Relaxed structures from a DFT study of these cases:
- an N dangling bond (backed by three Si) with added F near the interface of Si3N4 on Si(111)
- an N dangling bond (backed by three Si) near the interface of Si3N4 on Si(111)

They can include metastable forms and reference structures, such as a clean host or a free molecule. Learned potentials proposed many of the starting structures, and made any amorphous part.

A periodic cell (FH25N83Si172, charge -1), relaxed in HSE06:
281
Lattice="11.5491 0 0 0 13.3358 0 -0.9832 0.6514 26.3475" pbc="T T T"
Si 1.627 3.385 0.497
Si 7.452 6.487 0.464
Si 11.157 6.681 0.457
Si 3.622 6.928 0.555
Si 1.808 10.179 0.624
Si 11.231 0.309 0.709
Si 5.289 3.602 0.687
Si 3.507 0.179 0.753
Si 5.784 10.171 0.824
Si 9.339 10.218 0.937
Si 9.365 3.382 0.997
Si 7.498 0.199 1.129
Si 1.656 5.686 1.182
Si 11.341 8.997 1.243
Si 3.712 9.102 1.443
Si 5.45 5.759 1.519
Si 7.539 8.799 1.467
Si 1.585 12.391 1.468
Si 3.506 2.375 1.564
Si 7.27 2.487 1.607
Si 9.349 5.655 1.596
Si 5.484 12.401 1.563
Si 11.341 2.4 1.712
Si 9.437 12.419 1.776
Si 1.685 5.694 3.664
Si 11.348 9.014 3.707
Si 7.486 8.966 3.842
Si 3.65 9.054 3.805
Si 1.646 12.396 3.844
Si 3.574 2.391 3.909
Si 7.402 2.426 3.942
Si 9.37 5.716 3.933
Si 5.526 5.752 3.883
Si 5.502 12.421 3.897
Si 11.32 2.38 4.021
Si 9.44 12.394 4.061
Si 1.71 7.907 4.538
Si 3.58 4.622 4.63
Si 9.437 7.944 4.647
Si 7.439 11.25 4.601
Si 3.585 11.273 4.603
Si 1.685 1.255 4.737
Si 5.5 1.296 4.717
Si 9.343 1.304 4.744
Si 7.431 4.63 4.713
Si 11.333 4.628 4.651
Si 5.535 7.954 4.682
Si 11.346 11.212 4.672
Si 1.705 7.909 6.931
Si 3.599 11.276 6.947
Si -0.244 4.607 7.017
Si 3.597 4.602 7.018
Si 9.402 7.937 7.002
Si 5.522 7.954 7.032
Si -0.223 11.272 7.013
Si 7.424 11.28 6.973
Si 1.689 1.271 7.083
Si 5.522 1.294 7.063
Si 9.347 1.283 7.091
Si 7.452 4.619 7.056
Si 1.698 10.145 7.715
Si 9.364 10.177 7.711
Si -0.217 6.821 7.77
Si 3.611 6.808 7.807
Si 7.447 6.843 7.793
Si 5.505 10.187 7.795
Si -0.254 13.513 7.838
Si 3.619 13.47 7.797
Si 1.664 3.509 7.85
Si 5.539 3.516 7.866
Si 9.368 3.498 7.864
Si 7.414 13.489 7.867
Si 1.694 10.179 10.037
Si 9.356 10.18 10.031
Si -0.223 6.812 10.113
Si 7.422 6.829 10.139
Si 3.635 13.464 10.129
Si 1.651 3.516 10.228
Si 9.351 3.474 10.241
Si 3.63 6.782 10.175
Si 5.498 10.189 10.158
Si -0.25 13.551 10.208
Si 5.574 3.513 10.252
Si 7.403 13.483 10.259
Si -0.248 9.075 10.709
Si 3.616 2.358 10.836
Si 3.561 9.023 10.836
Si 7.448 9.066 10.831
Si 9.36 5.735 10.871
Si 1.697 12.394 10.876
Si 9.376 12.368 10.879
Si 1.688 5.75 11.02
Si -0.275 2.44 11.124
Si 5.555 5.726 11.114
Si 5.474 12.361 11.113
Si 7.449 2.347 11.168
Si -0.281 9.084 12.995
Si 3.609 2.357 13.133
Si 3.469 9.046 13.149
Si 7.393 9.087 13.147
Si 9.35 5.803 13.189
Si 9.379 12.352 13.199
Si 1.668 12.458 13.211
Si 1.769 5.804 13.407
Si 5.394 12.321 13.549
Si 7.468 2.304 13.644
Si -0.3 2.572 13.562
Si 5.597 5.742 13.557
Si 9.358 8.047 13.861
Si -0.205 11.258 13.88
Si 1.669 1.373 14.034
Si 5.43 8.102 14.004
Si 7.447 11.253 14.008
Si 3.645 4.486 14.088
Si 1.517 8.064 14.073
Si -0.264 5.035 14.21
Si 3.378 11.121 14.171
Si 9.529 1.066 14.3
Si 5.317 1.214 14.345
Si 7.634 4.652 14.343
H 7.636 11.054 15.475
N 9.663 8.219 15.575
N 5.386 8.727 15.616
N 0.136 11.225 15.613
N 1.967 1.455 15.737
N 3.542 3.882 15.685
H 7.075 2.148 15.803
N -0.559 5.87 15.817
N 1.018 8.433 15.784
N 2.987 10.454 15.804
N 9.829 13.577 15.85
N 8.093 4.796 16.031
H 9.345 9.104 15.955
N 4.786 1.233 16.067
H 6.146 8.401 16.206
Si 3.356 2.246 16.308
Si -0.443 7.616 16.303
Si 1.314 10.109 16.312
H 1.532 0.796 16.386
Si 9.711 5.005 16.65
Si 4.294 9.586 16.632
H -0.294 3.192 16.702
Si -0.598 12.393 16.654
N 7.148 2.249 16.812
N 10.277 3.39 16.865
Si 8.753 13.361 17.199
Si 7.103 3.94 17.266
Si 4.034 4.399 17.277
N 7.035 13.012 17.26
Si 5.941 1.149 17.394
N 5.638 4.634 17.494
H 3.238 7.623 17.504
H 8.173 7.88 17.523
H 3.5 12.401 17.564
H 1.997 5.413 17.666
N 5.203 10.582 17.683
N 9.659 11.908 17.66
N 0.639 13.064 17.705
N 3.659 8.505 17.781
N 3.281 2.881 17.883
N 2.935 5.531 18.026
N 10.822 8.157 18.02
N 0.967 10.406 18.003
Si 6.6 11.511 18.04
H 0.273 0.54 18.195
N 9.563 5.817 18.159
Si 9.634 2.714 18.297
N 9.37 1.041 18.431
Si 9.257 7.442 18.393
N 7.84 10.364 18.523
N 3.199 12.151 18.499
N 8.167 3.618 18.644
Si 1.534 11.941 18.697
H 10.004 5.361 18.95
N 5.132 1.43 19.019
Si 0.066 9.334 19.015
Si 9.23 11.217 19.137
H 0.167 3.457 19.183
Si 4.443 11.178 19.2
Si 4.434 8.392 19.294
N -0.619 2.882 19.447
N 6.124 8.12 19.371
Si 3.776 2.566 19.452
N 5.883 12.081 19.47
H 7.317 1.093 19.559
Si 3.076 5.58 19.739
Si 7.33 9.27 19.685
Si 8.673 0.669 19.946
H 1.757 1.515 19.957
N 8.468 7.787 19.987
N 10.329 10.142 19.988
N 3.698 7.131 20.13
Si 7.778 4.169 20.185
Si 5.56 13.578 20.204
N 4.065 4.174 20.265
N 6.611 5.423 20.302
N 1.163 8.985 20.315
N 4.118 9.814 20.258
N 8.596 12.332 20.31
N 1.448 11.991 20.421
N 2.455 2.025 20.488
N 1.525 6.103 20.527
Si 6.826 7.026 20.476
Si 2.194 7.688 20.814
H 9.073 7.886 20.807
N 9.273 4.515 20.938
Si 10.357 3.144 21.02
N 9.144 1.815 21.159
N 6.747 3.233 21.222
Si 5.501 4.426 21.226
N 7.192 9.954 21.214
N 4.34 12.915 21.221
Si 1.299 10.483 21.309
N 6.514 0.625 21.6
Si 2.746 12.496 21.625
Si 7.749 11.574 21.729
N 0.328 3.914 21.781
Si 10.184 10.071 21.77
Si 0.656 5.572 21.89
Si 7.56 1.931 21.963
Si 3.737 9.648 22.027
N 6.534 7.375 22.144
Si 2.082 2.001 22.203
N 2.651 10.889 22.256
N 2.713 8.239 22.363
Si 9.43 5.043 22.519
N 10.704 6.214 22.505
N 0.12 10.401 22.488
Si 6.583 9.004 22.553
N 9.135 11.152 22.585
Si 5.381 13.036 22.651
N 2.45 13.724 22.744
N 9.585 8.68 22.752
N 5.188 5.02 22.865
N 6.613 11.917 23.013
H 2.578 5.467 23.115
N 5.053 9.557 23.065
N 0.606 1.94 23.19
N 3.301 2.768 23.259
N 8.062 5.519 23.322
N 1.663 5.876 23.283
N 9.967 3.636 23.409
Si 6.468 6.134 23.381
Si 0.114 3.545 23.492
F 4.298 11.941 23.549
Si 10.473 7.476 23.642
N 7.816 1.968 23.654
Si 1.957 7.54 23.761
Si 8.878 9.919 23.778
N 5.018 0.79 23.962
Si 3.332 1.129 24.011
Si 4.39 3.903 24.008
N 0.413 8.205 24.129
N 7.261 9.551 24.072
Si 0.172 9.94 24.149
Si 5.899 10.719 24.053
Si 6.37 1.651 24.555
Si 9.133 2.686 24.577
Si 0.606 1.725 24.893
N 5.636 3.115 24.918
H 3.882 7.988 24.943
N 10.157 10.152 24.896
H 1.989 11.237 24.905
Si 8.365 5.706 25
N 9.692 6.871 25.131
N 0.642 3.5 25.169
H 6.298 3.819 25.23
N 6.746 6.454 25.159
N 2.947 7.66 25.16
N 1.124 10.83 25.235
N 10.365 1.483 25.344
H 3.286 5.567 25.344
H 10.12 11.083 25.291
N 2.182 1.011 25.372
N 3.845 4.726 25.399
H 5.012 12.175 25.393
H 7.591 13.364 25.548
N 8.563 4.05 25.602
N 5.34 11.233 25.58
N 7.088 0.852 25.852
H 8.149 11.231 25.853

A periodic cell (H25N83Si172), relaxed in r2SCAN:
280
Lattice="11.5491 0 0 0 13.3358 0 -0.9832 0.6514 26.3475" pbc="T T T"
Si 1.628 3.363 0.506
Si 7.435 6.498 0.475
Si 11.143 6.677 0.455
Si 3.607 6.881 0.631
Si 1.826 10.157 0.649
Si 11.247 0.293 0.724
Si 5.287 3.579 0.71
Si 3.513 0.169 0.771
Si 5.705 10.215 0.782
Si 9.345 10.231 0.929
Si 9.355 3.37 1.017
Si 7.517 0.179 1.149
Si 1.628 5.662 1.205
Si 11.341 8.993 1.243
Si 7.498 8.846 1.405
Si 3.706 9.076 1.476
Si 1.594 12.374 1.485
Si 3.499 2.364 1.58
Si 7.269 2.466 1.617
Si 5.456 5.736 1.551
Si 9.334 5.656 1.601
Si 5.485 12.415 1.584
Si 11.337 2.391 1.723
Si 9.455 12.41 1.806
Si 1.667 5.678 3.679
Si 11.335 9.005 3.707
Si 3.647 9.044 3.83
Si 7.465 8.973 3.803
Si 3.566 2.376 3.92
Si 5.522 5.734 3.906
Si 9.362 5.706 3.937
Si 1.639 12.382 3.861
Si 5.497 12.413 3.915
Si 7.393 2.414 3.952
Si 11.314 2.37 4.03
Si 9.436 12.386 4.085
Si 1.697 7.897 4.537
Si 3.569 4.608 4.634
Si 9.413 7.943 4.625
Si 7.434 11.242 4.608
Si 3.58 11.265 4.619
Si 1.677 1.244 4.746
Si 5.493 1.287 4.725
Si 9.336 1.299 4.75
Si 7.429 4.619 4.726
Si 11.32 4.616 4.664
Si 5.537 7.945 4.683
Si 11.337 11.197 4.684
Si 1.695 7.904 6.928
Si -0.253 4.602 7.026
Si 3.59 4.591 7.016
Si 9.387 7.936 6.987
Si 5.522 7.95 7.032
Si -0.237 11.261 7.025
Si 3.594 11.27 6.962
Si 7.419 11.272 6.978
Si 1.681 1.264 7.089
Si 5.517 1.284 7.065
Si 9.338 1.283 7.093
Si 7.449 4.615 7.067
Si 1.687 10.139 7.714
Si 9.349 10.165 7.726
Si 1.657 3.503 7.849
Si -0.23 6.821 7.762
Si 3.605 6.8 7.788
Si 7.444 6.843 7.798
Si 5.505 10.181 7.8
Si -0.267 13.509 7.829
Si 3.613 13.467 7.8
Si 5.532 3.505 7.858
Si 9.362 3.495 7.873
Si 7.41 13.485 7.866
Si 1.681 10.177 10.033
Si -0.229 6.816 10.107
Si 7.421 6.834 10.145
Si 9.335 10.164 10.052
Si 3.63 13.464 10.13
Si 1.647 3.517 10.224
Si 5.568 3.496 10.237
Si 9.349 3.478 10.247
Si 3.626 6.776 10.15
Si 5.498 10.189 10.161
Si -0.266 13.553 10.194
Si 7.402 13.484 10.255
Si -0.258 9.074 10.717
Si 3.607 2.357 10.836
Si 3.557 9.017 10.799
Si 1.679 12.403 10.845
Si 9.359 5.74 10.872
Si 7.425 9.059 10.886
Si 9.37 12.36 10.874
Si 1.685 5.753 11.008
Si -0.275 2.44 11.117
Si 5.551 5.708 11.072
Si 5.476 12.366 11.107
Si 7.447 2.348 11.163
Si -0.285 9.086 13.003
Si 3.601 2.357 13.133
Si 3.475 9.047 13.098
Si 9.361 5.822 13.188
Si 7.358 9.073 13.223
Si 9.379 12.347 13.192
Si 1.643 12.487 13.169
Si 1.78 5.821 13.397
Si 5.597 5.698 13.496
Si 5.399 12.336 13.539
Si 7.473 2.314 13.64
Si -0.293 2.586 13.551
Si 9.352 8.062 13.887
Si -0.199 11.263 13.874
Si 1.663 1.381 14.044
Si 5.378 8.008 13.992
Si 7.444 11.263 14.024
Si 3.639 4.489 14.081
Si 1.532 8.079 14.068
Si 3.362 11.156 14.061
Si -0.248 5.055 14.202
Si 9.538 1.077 14.268
Si 5.317 1.226 14.334
Si 7.643 4.669 14.328
H 7.655 11.088 15.495
N 9.672 8.237 15.604
N 0.158 11.243 15.61
N 3.547 3.915 15.697
N 5.078 8.324 15.675
N 2.966 10.479 15.667
N 1.97 1.475 15.752
H 7.066 2.227 15.777
N -0.539 5.901 15.815
N 1.036 8.448 15.789
N 9.86 13.605 15.824
N 8.083 4.863 16.027
H 9.347 9.124 15.98
N 4.787 1.257 16.067
Si 3.358 2.279 16.318
Si -0.421 7.642 16.311
H 5.566 7.735 16.348
Si 1.35 10.121 16.307
H 1.453 0.905 16.428
Si 4.29 9.624 16.448
H -0.31 3.227 16.648
Si 9.711 5.054 16.624
Si -0.594 12.405 16.631
N 7.144 2.319 16.789
N 10.259 3.426 16.813
N 5.299 10.826 17.13
N 7.096 13.086 17.247
Si 8.795 13.401 17.168
Si 7.1 4.001 17.26
Si 4.037 4.448 17.282
H 3.261 12.904 17.33
Si 5.968 1.192 17.365
N 5.64 4.701 17.517
H 2.034 5.612 17.647
H 8.154 7.888 17.558
N 9.644 11.913 17.622
N 0.556 13.125 17.744
N 3.466 9.018 17.835
N 3.298 2.909 17.899
Si 6.659 11.525 17.881
N 2.963 5.584 18.049
H 3.349 8.026 18.019
N 10.841 8.189 18.045
N 0.97 10.459 18.005
H 0.103 0.552 18.245
N 9.573 5.845 18.155
N 3.122 12.37 18.181
Si 9.642 2.756 18.253
N 9.419 1.075 18.401
Si 9.271 7.473 18.399
N 7.825 10.366 18.535
Si 4.375 11.303 18.547
N 8.168 3.643 18.636
Si 1.53 12.008 18.65
H 10.143 5.431 18.886
N 5.166 1.437 19.02
Si 0.1 9.372 19.027
H 0.174 3.545 19.115
N 3.769 9.765 19.064
Si 9.241 11.228 19.108
N 5.751 12.018 19.278
N -0.592 2.942 19.383
H 7.368 1.115 19.507
Si 3.8 2.578 19.459
N 6.09 8.206 19.576
Si 3.096 5.633 19.753
Si 7.347 9.324 19.762
Si 8.716 0.682 19.904
H 1.709 1.666 19.91
N 8.501 7.827 20.015
N 10.363 10.2 19.997
N 3.64 7.217 20.145
Si 4.531 8.657 20.133
Si 5.606 13.512 20.113
Si 7.786 4.176 20.18
N 4.082 4.201 20.274
N 8.592 12.342 20.269
N 6.638 5.444 20.35
N 1.185 8.993 20.353
N 1.614 11.962 20.39
N 2.482 1.977 20.494
Si 6.89 7.045 20.548
N 1.512 6.096 20.562
H 9.134 7.918 20.817
Si 2.147 7.671 20.898
Si 10.392 3.166 20.96
N 9.268 4.498 20.956
N 9.209 1.813 21.131
N 6.751 3.197 21.213
Si 5.516 4.42 21.241
N 7.173 10.017 21.296
Si 1.448 10.468 21.315
N 4.446 12.985 21.265
N 6.696 13.859 21.519
Si 2.875 12.451 21.583
N 0.295 3.905 21.767
Si 10.273 10.175 21.779
Si 7.765 11.643 21.753
Si 7.643 1.931 21.941
Si 0.606 5.558 21.893
Si 2.122 1.901 22.201
N 6.587 7.389 22.22
N 2.906 10.815 22.176
Si 3.845 9.401 22.261
Si 9.426 5.021 22.541
N 10.656 6.248 22.48
N 2.646 8.139 22.509
N 0.243 10.461 22.496
N 9.182 11.258 22.591
Si 5.544 13.132 22.575
Si 6.644 9.011 22.662
N 9.64 8.781 22.763
N 2.477 13.604 22.757
N 5.192 4.995 22.882
N 6.543 11.885 23.084
N 0.656 1.923 23.183
N 3.366 2.665 23.238
H 2.443 5.317 23.271
N 8.044 5.463 23.342
N 1.538 5.776 23.366
Si 6.465 6.109 23.424
N 5.117 9.461 23.354
Si 0.144 3.535 23.496
N 9.993 3.644 23.462
N 7.844 1.898 23.643
Si 10.444 7.499 23.64
Si 8.976 10.024 23.802
Si 1.876 7.435 23.877
N 5.013 0.596 23.993
Si 3.337 1.042 24.022
Si 4.412 3.838 24.004
N 0.377 8.203 24.178
N 7.387 9.601 24.155
Si 0.255 9.958 24.163
Si 5.999 10.678 24.199
Si 6.397 1.542 24.555
Si 9.152 2.663 24.592
Si 0.624 1.691 24.893
N 5.64 2.996 24.871
N 10.256 10.278 24.896
Si 8.354 5.674 25.02
H 3.843 7.877 24.987
H 2.162 11.107 25.009
N 9.666 6.866 25.121
N 0.674 3.451 25.182
H 6.312 3.677 25.22
N 6.735 6.434 25.179
N 2.913 7.547 25.233
N 10.376 1.445 25.342
H 3.378 5.547 25.336
N 1.236 10.787 25.265
H 10.247 11.219 25.272
H 5.056 12.334 25.34
N 2.2 0.961 25.376
N 3.873 4.663 25.396
N 5.098 11.323 25.467
N 8.538 4.011 25.616
H 7.696 13.333 25.6
H 8.173 11.3 25.849
N 7.103 0.776 25.861
